Simulation summary

- rhombohedral PbSc₂SnO₆ (R3, #146): DFT (r2SCAN) CBM effective mass 0.77 m_0
- tetragonal HfMnAu₄ (P4/mmm, #123), under 16 GPa: r2SCAN+SOC total magnetic moment per atom 0.69 μB per atom
- monoclinic AcLaTl₂Se₃S (Pm, #6): hybrid DFT (HSE06) volume per atom 33.0 Å³ per atom
- InGaAlAs3 (Cm): DFT (r2SCAN) calculated min. direct gap 1.047 eV
- rhombohedral ordered Ga₀.₇₅Al₀.₂₅As₀.₇₅Sb₀.₂₅ (R3m, #160): GAM (remark: without LO-TO splitting) ω_max(Γ) 313 cm^-1
- hexagonal YNi₂Al₃ (P6/mmm, #191), at the lattice parameters of YPd₂Al₃: PBEsol+DMFT largest long-lived d-shell local moment in the paramagnetic state 0.059 Bohr magnetons, highest instantaneous on-site magnetic moment of the d electrons 0.988 Bohr magnetons, quasiparticle mass renormalisation 1.199
- orthorhombic MgGaAsO (Pca2₁, #29): r2SCAN+D3(BJ) average high-frequency dielectric constant 7.298, directionally averaged long-wavelength refractive index 2.701
- tetragonal ordered CdSn₀.₅Ge₀.₅P₂ (I-4, #82), biaxially strained by +3.6% in the (100) plane: hybrid DFT (HSE06) calculated VBM–CBM gap 1.04 eV
- antifluorite Mg₂C, biaxially strained by +1.5% in the (110) plane: DFT-PBEsol volume per atom 13.6 Å³ per atom
- monoclinic ordered MoS₀.₅SeTe₀.₅ (Pm, #6), biaxially strained by -2% in the (001) plane: r2SCAN+D3(BJ) E_strain 11.65 meV/atom, average in-plane stress (tensile positive) -4.545 GPa
- In3AlP2Sb2 (Pmm2), on the lattice of In3AlAs2Sb2: PET-OMat-S+D3(BJ) (machine-learned potential) lowest optical phonon frequency at Γ (imaginary shown as negative) 38.84 cm^-1
- monoclinic Nb₈Ni₃Ru (C2/m, #12), biaxially strained by -2% in the (001) plane: hybrid DFT (HSE06) calculated VBM–CBM gap 0.00 eV
- tetragonal BaMnGa₂Ge (P4/mmm, #123), biaxially strained by +1.2% in the (100) plane: WC near-Fermi-level density of states (DOS, window half-width ≈ 0.2 eV) 0.431 states/eV per atom, E_strain 3.947 meV/atom, average in-plane stress (tensile positive) 2.501 GPa
- orthorhombic B₅N₃PAs (Imm2, #44), biaxially strained by +4.5% in the (100) plane: mBEEF volume per atom 8.9 Å³ per atom
- monoclinic Au₂AgZn (Pm, #6): LDA (VWN) (remark: doubtful) Fermi-surface average of vF 9.794 10⁵ m/s
- hexagonal YFI₂ (P6₃/mmc, #194): DFT (LDA) volume per atom 26.1 Å³ per atom